crystal  space group  theory  formation energy [eV per atom]
NaSr6O6F  R-3  DFT (PBEsol)  -2.74